Computed values

| Formula | Space group | System | Functional | Remark | E_f [eV] |
|---|---|---|---|---|---|
| orthorhombic ordered Mg0.5Zn0.5O | Cmmm | neutral zinc vacancy (VZn), 32-atom cell, from the pure elements | PBE | doubtful: it includes the strain energy of another functional's geometry | 6.22 |
| tetragonal In3GaAl2P6 | P-4m2 | neutral indium-on-aluminum antisite defect (InAl), 24-atom cell, from the pure elements | r2SCAN+D3(BJ) | doubtful: it includes the strain energy of another functional's geometry | 0.57 |
| ZrTaNb2N4 | P-6m2 | neutral Zr-on-Nb antisite, 32-atom cell, from the pure elements | PBEsol | - | -1.08 |
| trigonal Cu2Al3 | P-3m1 | neutral aluminum-on-copper antisite defect (AlCu), 30-atom cell, Al-rich | MACE-MPA-0 (machine-learned potential) | - | 0.99 |